Calculated properties

| Formula | Space group | Case | Functional | Remark | Result |
|---|---|---|---|---|---|
| bare β-Mo2N(001) | - | ordered monolayer of the carboxylic acid C9H18O2 (R-COOH → RCOO* + ½ H2, R = octyl) | rev-vdW-DF2 | this kind of calculation missed its lab check; r2SCAN+rVV10's magnetism here may be an artefact | surface coverage giving the lowest energy per molecule, out of 3.69 and 5.54 5.54 molecules/nm² |
| Si2Cl6* → SiCl2SiCl3* + Cl* on the Si-terminated CoSi2(111) surface with 5.4 CH2CHCH2/nm² preadsorbed | - | supercell area of 1.12 nm² | r²SCAN+rVV10//rev-vdW-DF2 | the same calculation in rev-vdW-DF2 missed its lab check on clean surfaces' barriers; the barrier may be too high, as the path starts above the reactants' lowest state; the surface itself rearranges; the layer rearranges into a higher form than its reference, and a lower one may exist; the barrier may be too low, as DFT didn't follow the whole path | ETS relative to the gas-phase reactant 0.99 eV |
| amorphous In-Zn mixed oxide with a molar In-to-Zn ratio of 1:2 | - | O atom (bonded to 1 In and 2 Zn at 1.92 to 2.15 Å), quenched sample no. 7, free of defects | LAK on r²SCAN geometries | such values missed their lab check; a learned potential made the glass | ¹⁷O quadrupolar coupling constant C_Q 4.20 MHz |
| near-interface Si2O≡Si• center with added F in HfSiO4/Si(001) | - | 0.6 Å deep in Si, interface 2, bottom Si(001)/HfSiO4 interface | r2SCAN | one site in one model; the site was built around H, so may be tight; a lower structure may be missing; not checked against measurements | Eb(F) at constant q = 0 (vs. free F atom, Eb > 0 means bound) 6.10 eV; F detachment energy to a free atom (electron chemical potential at the Si valence band top, positive if bound) 6.01 eV; F binding energy with respect to the isolated atom, Fermi energy at the centre of the Si band gap (positive if binding is favourable) 6.10 eV; F detachment energy to a free atom (electron chemical potential at the Si conduction band bottom, positive if bound) 6.10 eV |
| gaseous GeFBr3 | - | name: tribromofluorogermane | G0W0@ωB97X-D3(BJ)//ωB97X-D3(BJ) | - | negative of the energy of occupied level 1 relative to vacuum, counted from the highest, degenerate levels grouped 11.4 eV; negative of the energy of occupied level 2 relative to vacuum, counted from the highest, degenerate levels grouped 11.5 eV; negative of the energy of occupied level 3 relative to vacuum, counted from the highest, degenerate levels grouped 11.9 eV; negative of the energy of occupied level 4 relative to vacuum, counted from the highest, degenerate levels grouped 12.2 eV; negative of the energy of occupied level 5 relative to vacuum, counted from the highest, degenerate levels grouped 13.5 eV; negative of the energy of occupied level 6 relative to vacuum, counted from the highest, degenerate levels grouped 15.7 eV |
| B4 ZnO | - | defect pair of a nitrogen dopant on an oxygen site and a copper dopant on a zinc site (N_O–Cu_Zn), ground-state configuration in each charge state | r2SCAN | not checked against measurements | (0/-) defect level above the top of the valence band 1.03 eV; dε(0/-1)/dP, referenced to the VBM 4 meV/GPa; d[EC − ε(0/-1)]/dP 6 meV/GPa |
| Au(001)/P4mm-PbZr0.5Ti0.5O3(001)/Au(001) junction in short circuit | - | 17 metal-cation planes, (Zr,Ti)O2-ended, ordered alloy, fcc Au coherently strained to the film, abrupt and single-domain | r²SCAN+rVV10 | this method missed its lab check; sensitive to the k-mesh; includes any change in the interface's bonding | ΔφBn on switching P from pointing toward the electrode to pointing away from it 1.22 eV; λ_eff of the electrode/film interface 0.073 Å |
| the reaction SiN(CH3)2* + H* → HN(CH3)2* + Si* on Sc/Si-terminated ScSi(010) (axes c < a < b) | - | - | harmonic transition-state theory on r²SCAN+rVV10//rev-vdW-DF2 | the same calculation in rev-vdW-DF2 missed its lab check on barriers; a lower path, on which other bonds change too, may exist | lg(kf/s⁻¹) at 200 °C, site-normalised, unit coverages -7.4; lg(kf/s⁻¹) at 300 °C, site-normalised, unit coverages -3.8; lg(kf/s⁻¹) at 400 °C, site-normalised, unit coverages -1.2; log₁₀(k_−1/s⁻¹), reverse step, per site with θ = 1 for each reacting adsorbate, T = 300 °C -4.5 |
| tungsten on the gallium site with added hydrogen near the interface of a-HfO2 on a-InGaZnO4 | - | in the amorphous InGaZnO4, 1.4 Å away from interface 1 | HISS | one site in one model; not checked against measurements | Eb(H) at constant q = +1 (vs. free H atom, Eb > 0 means bound) 3.54 eV; Eb(H) at constant q = 0 (vs. free H atom, Eb > 0 means bound) 3.50 eV |
| β-Si3N4(0001) with 6.0 Si-H and 6.0 NH per nm² | - | one impact of a neutral 50 eV Ar atom, incident along the normal, on a line that passes 0.10 Å from H 0.6 Å above the top and 0.53 Å from N 0.2 Å below the top, slab at 0 K, at the moment of the greatest force on the projectile | RPBE on r²SCAN geometries | not checked against measurements; one trajectory, not a mean | relative potential energy (reference: substrate at rest, projectile far from the surface) 11.64 eV |
| HF2⁻-mediated In–O bond scission in the In2O3 model cluster In(OH)F(H2O)-OIn(OH)2(H2O) in water | - | extra explicit waters: 3, etchant: 1 M, path: new group binds to the metal first | r²SCAN-D4/SMD//B3LYP-D4 | this method missed its lab check; the change with temperature is unreliable; the metal has fewer neighbors than in many solids, so may react far more easily than its film; the metal may hold too few waters; ωB97M-V's barriers on metals are below measured ones; forms with a further bridge, which can be much lower, were left out | log10 k (Eyring, per bond, k in s⁻¹, 80 °C, 1 M etchant) 6.7 |
| Ga dangling bond (backed by two As and one O) with added SH near the interface of Al2O3 on cation-terminated In0.5Ga0.5As(001) | - | depth 0.3 Å in In0.5Ga0.5As from interface 2, between its lower cation-terminated (001) face and Al2O3 | r2SCAN | one site in one model; the site was built around H, so may be tight; a lower structure may be missing; the passivant also bonds to other atoms; not checked against measurements | binding energy of SH at the defect relative to a free SH radical (positive if bound), same charge 0 before and after 3.06 eV; binding energy relative to the gas-phase SH radical (positive when bound), Fermi energy at the VBM of In0.5Ga0.5As 2.19 eV; binding energy (positive if bound) relative to a free SH radical, Fermi level at mid-gap of In0.5Ga0.5As 2.29 eV; binding energy relative to the gas-phase SH radical (positive when bound), Fermi energy at the CBM of In0.5Ga0.5As 2.38 eV |
| aqueous conversion of [B(H2PO4)2(OH)(H2O)] (tetrahedral, singlet, ligand bound by 2 phosphoryl O, protonated at phosphoryl O ×4) to [B(H2PO4)2(OH)] (trigonal planar, singlet, ligand bound by 2 phosphoryl O, protonated at phosphoryl O ×4) | - | balanced by liquid water; ligand, in any protonation state: phosphate | ωB97M-V/SMD//B3LYP-D4 with no outer waters | not checked against measurements | change in standard Gibbs free energy at 25 °C 7.1 kJ/mol |
| wurtzite AlN | P63mc | Si on Al's site next to a vacancy of N, charge +1, spin 1/2, about Cs symmetry, nucleus: Al with 3 N at 1.88 to 1.90 Å, 3.19 Å from the atom with the most spin, mean of 2 alike | HSE06 | - | ²⁷Al CQ 10.5 MHz; nuclear quadrupole coupling asymmetry η 0.46; ∫(ρ↑ − ρ↓) dV over the atom's Voronoi cell 0.113 electrons; s contribution to the site's PAW-sphere spin magnetisation 0.009 electrons; integrated p spin density inside the atomic PAW sphere 0.016 electrons; atomic d spin population ρd (PAW sphere) 0.008 electrons |
| the reaction 5 Ti(N(CH3)2)4(g) + 9 SiH2Cl2(g) → Ti5Si3(s) + 6 SiHCl3(g) + 20 CH3NCH2(g) + 16 H2(g) | - | - | RPBE//rev-vdW-DF2 | this method missed its lab check, putting depositions too far uphill | ΔE_elec of reaction 21.66 eV; reaction Gibbs energy at 200 °C with all gaseous species at partial pressures of 1 bar 0.15 eV; reaction Gibbs energy at 300 °C with all gaseous species at partial pressures of 1 bar -3.59 eV; reaction Gibbs energy at 400 °C with all gaseous species at partial pressures of 1 bar -7.36 eV |
| a-InGaZnO (In:Ga:Zn = 1:3:6) | - | O atom (bonded to 1 In, 1 Ga and 1 Zn; 3.84 Å from the defect) at an O vacancy (charge 0; the missing O was bonded to 1 Ga and 3 Zn; nearest metals Zn at 1.4 Å, Ga at 1.6 Å, Zn at 2.4 Å, Zn at 2.6 Å and Zn at 3.3 Å) | r2SCAN | not checked against measurements; a learned potential made the glass; includes a lasting rearrangement of the glass; with the core hole its sign may differ | O 1s binding energy shift without final-state effects, relative to the O average in the defect-free film -0.28 eV; defect-induced initial-state shift in the O 1s binding energy of the same atom -0.02 eV |
| otherwise clean pseudomorphic Si0.5Ge0.5(001)-2×1 on Si (−2.0% in-plane strain) | - | reaction CH2* → CH* + H* (decomposition of an adsorbed fragment; the group's H moves to a surface Ge atom that is bonded to its site) bridging neighbouring atoms of two dimers in one row (Si and Si), 2.36 nm² supercell | transition-state theory on RPBE//r²SCAN+rVV10 | r2SCAN+rVV10 missed its lab check on barriers; a state with two lone dangling bonds may have a lower, spin-polarized form; one random arrangement of the alloy; other bonds change too; the path was followed in a higher electronic state | log10 of k in 1/s for the activated step at a temperature of 400 °C -1.2; log10 of k in 1/s for the activated step at a temperature of 600 °C 2.2; log10 of k in 1/s for the activated step at a temperature of 800 °C 4.3; log10 of k in 1/s for the activated step at a temperature of 1000 °C 5.8 |
| a-InGaZnO (In:Ga:Zn = 1:1:2) | - | O atom (bonded to 1 In and 3 Zn; 2.94 Å from the defect) at interstitial H (charge -1; as H on metal; nearest metals Ga at 1.7 Å, In at 1.9 Å, Zn at 2.8 Å, Zn at 2.9 Å and Zn at 3.2 Å) | HSE06 on r²SCAN geometries | such values missed their lab check; a learned potential made the glass; usually not the lowest form at this charge | ¹⁷O quadrupolar coupling constant C_Q 2.23 MHz |
| fluorine-terminated m-HfO2(001) with a bridging F density of 7.6 nm⁻² | - | surface O atom (bonded to 2 Hf, and to Si of the adsorbate; 0.1 Å below the adsorbate-free surface's top heavy atom) beside reacted Si(OEt)4 (split into C6H15O3Si (on Hf and O) and C2H5O (on Hf)), adsorption density 0.95 nm⁻² | r²SCAN+rVV10 | one of several forms of this termination; the surface is metastable, as it has a lower form; other products may be lower | shortest O–Hf bond length 2.15 Å; length of the longest oxygen–hafnium bond 2.16 Å; O–Si bond length to the adsorbate 1.64 Å |
| Ru2Al3 | I4/mmm, #139 | titanium dopant on an aluminum site (Ti_Al), most stable of the symmetry-inequivalent sites, chemical-potential limits from the pure elements or the onset of spontaneous vacancies, other compounds neglected | PBEsol on r²SCAN geometries | not checked against measurements | defect formation energy of dissolved Ti, Ru-rich chemical potentials, bulk Ti reference -1.56 eV; defect formation energy of dissolved Ti, Al-rich chemical potentials, bulk Ti reference -0.45 eV |
| SiO2(101) (α-cristobalite, 4.9 single silanols/nm²) | - | band of the antisymmetric C-H stretch of CH3 bonded to Hf (2 modes per cell) at the reacting site after the step O-H* + HfCp2Me2 → O-Hf(C5H5)2Me* + CH4, 1.6 nm² surface cell | r²SCAN+rVV10 | such values missed their lab check in r2SCAN+rVV10; the product may have lower forms | lowest harmonic frequency in the band 3062 1/cm; highest harmonic frequency in the band 3077 1/cm; harmonic IR band position for out-of-plane polarization 3077 1/cm; ω_harm (E ∥ surface) 3063 1/cm |
| baddeleyite (ZrO2) | - | defect pair of a germanium dopant on a zirconium site and a germanium dopant on a zirconium site (Ge_Zr–Ge_Zr), charge +1, spin 1/2, about Ci symmetry, nucleus: Zr with 7 O at 2.01 to 2.31 Å, 2.26 Å from the atom with the most spin, mean of 2 alike | DD-PBE0 on HSE06 geometries | the isotropic part lacks core polarization | anisotropic component (A∥ − A_iso)/2 of the ⁹¹Zr hyperfine tensor -0.95 MHz |
| α-Al2O3 | R-3c | Hf on Al's site next to Zn on Al's site, charge -1, spin 1/2, about C1 symmetry, nucleus: Hf with 6 O at 1.96 to 2.20 Å, part of the defect and with the most spin | HSE06 | hardly checked against measurements for such a metal; the orbital term is left out, and may be large; the isotropic part lacks core polarization | isotropic hyperfine coupling constant of ¹⁷⁷Hf -89.7 MHz; dipolar ¹⁷⁷Hf hyperfine coupling constant T (A∥ = a_iso + 2T) -19.8 MHz |
| 3C-GaP | - | defect pair of a gallium vacancy and a nitrogen dopant on a phosphorus site (V_Ga–N_P), charge -1, spin 1, about C3v symmetry, nucleus: P with 3 Ga at 2.34 to 2.36 Å, with the most spin, mean of 3 alike | HSE06 | the isotropic part lacks core polarization | smallest-magnitude principal value of the ³¹P hyperfine tensor 177 MHz; ³¹P hyperfine parameter Ayy (principal value of intermediate magnitude) 180 MHz; ³¹P A-tensor principal component of greatest magnitude 413 MHz |
| the gas-phase protolysis Ta(CH3)3Cl2 + HBr → Ta(CH3)3BrCl + HCl | - | - | CCSD(T)//ωB97X-D3(BJ) | the same calculation in ωB97M-V missed its lab check on transition metals' reaction enthalpies | 298 K reaction enthalpy 1.0 kJ/mol |
| α-AlF3(01-12), six-coordinated site | - | ligand transfer F* + GaCl3 → Cl* + GaFCl2, which hands Cl to a top Al atom (originally bonded to 6 F), 1.92 nm² supercell | r²SCAN+rVV10 | - | r(Cl-Al) at the TS, bond formed 2.52 Å; r(Ga-F) at the TS, bond formed 1.75 Å; interatomic Ga-Cl distance in the activated complex (bond cleaved by the reaction) 2.92 Å; interatomic F-Al distance in the activated complex (bond cleaved by the reaction) 3.88 Å; lower bound on the imaginary frequency of the first-order saddle point 40 1/cm |
| conversion of [Pt(C2H7NO)(H2O)2]²⁺ to [Pt(C2H7NO)2]²⁺ in water with uptake of one C2H7NO and loss of 2 H2O | - | ligand, in any protonation state: ethanolamine | DLPNO-CCSD(T)/CBS//B3LYP-D4 plus ωB97M-V/SMD solvation with no outer waters | the same calculation in ωB97M-V/SMD missed its lab check; the method's mean absolute error on like measurements is 9.5 log units | log10 of the stability constant at 25 °C 19.0 |
| neodymium-doped tetragonal HfO2 (space group P42/nmc) with Nd on 6.25% of its cation sites and compensating vacancies on 1.56% of its O sites | - | lattice-matched to the polar phase's (111) plane under 0% biaxial strain, own minimum-energy orientation, cation disorder from a single Hf30Nd2O63 SQS | r²SCAN+rVV10 | the tetragonal cell is distorted, and is tetragonal only on average | average first-shell bond length of Nd 2.408 Å |
| W | Pm-3n, #223 | Si_i diffusion | PBEsol on r²SCAN geometries | not checked against measurements; activation energies built on it missed their lab check | migration energy for three-dimensional diffusion 0.25 eV |
| rutile GeO2 (P42/mnm) with Ta/(Ta+Ge) = 2.08% (7.5×10²⁰ cm⁻³) | - | periodic charge-neutral doping, pristine r2SCAN lattice constants, SOC not included | TASK on r²SCAN geometries | not checked against measurements | lowest min.-spin Ta d-level centroid in the CB, E − E_VBM 5.69 eV; lowest minority-spin conduction-band Ta d level, bottom relative to E_VBM 5.59 eV; minority-spin lowest Ta d band top in the conduction band, referenced to the valence band maximum 5.86 eV; filling of the lowest minority-spin Ta d level in the conduction band 0.0 %; Ta contribution to the lowest Ta d level in the conduction band, minority-spin channel 43 % |
| aqueous [Ni(H2PO4)3(H2O)3]⁻ | - | octahedral, triplet, ligand bound by 3 phosphoryl O, protonated at phosphoryl O ×6; ligand, in any protonation state: phosphate | ωB97M-V/SMD//B3LYP-D4 with no outer waters | - | lowest Wiberg bond order from Ni to the ligand's phosphoryl O 0.17; highest Wiberg bond order from Ni to the ligand's phosphoryl O 0.18; lowest Ni–OH2 Wiberg bond index 0.15; Ni–H₂O Wiberg bond order (highest value) 0.16 |
| decomposition of (CH3)3CNH2* into CH3C(CH2)(CH3)NH2* and H* over Ru(0001) with MeCp preadsorbed at 1.9 × 10¹⁴ cm⁻² | - | supercell area of 1.59 nm² | r²SCAN+rVV10//rev-vdW-DF2 | the same calculation in rev-vdW-DF2 missed its lab check on clean surfaces' barriers; the clean surface's cell may differ in width | TS energy shift, covered minus clean surface, gas-referenced 0.53 eV |